RPBE//rev-vdW-DF2 gives the elementary step cyclo[CCCH2CH2CHCHCH2CH2]* + O* -> cyclo[CCCH2CH2CCHCH2CH2]* + OH* on the Ir(100) surface (remark: not checked against measurements) a reaction energy (each species adsorbed separately) of -0.52 eV.